First-principles data

At the HSE06 (partly with r²SCAN force constants) + T-matrix and Boltzmann transport level, the point defect Sb_Zn in ZnO (q = +2, S = 1/2, n_def = 1 × 10²⁰ cm⁻³, no scattering by free electrons or holes) (remark: the same calculation in r2SCAN missed its lab check on dopants that give free carriers; the defect's scattering is probably a little low; leaves out scattering by the defect's spin or reorientation) shows a mean phonon scattering rate at 1.5 THz due solely to defect-induced IFC changes of 220 ns⁻¹, a mean phonon scattering rate at 2 THz due solely to defect-induced IFC changes of 180 ns⁻¹, a mean phonon scattering rate at 3 THz due solely to defect-induced IFC changes of 69 ns⁻¹ and a mean phonon scattering rate at 4 THz due solely to defect-induced IFC changes of 69 ns⁻¹. According to PBEsol (partly with r²SCAN force constants) + T-matrix and Boltzmann transport, the point defect Be_Ga in ZnInGaO4 (space group R3m, #160) (modeled as ordered, q = -1 defects at 1E20/cm³, no phonon scattering by electrons or holes) (remark: the same calculation in r2SCAN missed its lab check on dopants that give free carriers; the defect's scattering is probably a little low; the real, disordered material conducts heat much less well) has a mean phonon scattering rate at 1 THz due solely to defect-induced IFC changes of 0.31 ns⁻¹ and a mean phonon scattering rate at 1.5 THz due solely to defect-induced IFC changes of 2.1 ns⁻¹. According to r²SCAN + T-matrix and Boltzmann transport, the point defect W_Ga in alpha-Ga2O3 (space group R-3c, #167) (charge state +3, free-carrier scattering neglected, defect concentration 1 × 10²⁰ cm⁻³) (remark: this method missed its lab check on dopants that give free carriers; the defect's scattering is probably a little low) has a mean phonon scattering rate at 1.5 THz due solely to defect-induced IFC changes of 3.9 ns⁻¹, a mean phonon scattering rate at 2 THz due solely to defect-induced IFC changes of 16 ns⁻¹, a mean phonon scattering rate at 3 THz due solely to defect-induced IFC changes of 130 ns⁻¹, a mean phonon scattering rate at 4 THz due solely to defect-induced IFC changes of 120 ns⁻¹, a mean phonon scattering rate at 6 THz due solely to defect-induced IFC changes of 120 ns⁻¹ and a mean phonon scattering rate at 8 THz due solely to defect-induced IFC changes of 150 ns⁻¹. According to PBEsol (partly with r²SCAN force constants) + T-matrix and Boltzmann transport, S on Sb's site in zinc-blende GaSb (space group F-43m) (charge +1, no free-carrier scattering, 1e20 defects/cm³) (remark: the same calculation in r2SCAN missed its lab check on dopants that give free carriers; the defect's scattering is probably a little low; the host's gap nearly or wholly closes in this functional) has a mean phonon scattering rate at 0.5 THz due solely to defect-induced IFC changes of 0.011 ns⁻¹, a mean phonon scattering rate at 1 THz due solely to defect-induced IFC changes of 0.36 ns⁻¹, a mean phonon scattering rate at 1.5 THz due solely to defect-induced IFC changes of 15 ns⁻¹, a mean phonon scattering rate at 2 THz due solely to defect-induced IFC changes of 24 ns⁻¹ and a mean phonon scattering rate at 3 THz due solely to defect-induced IFC changes of 46 ns⁻¹.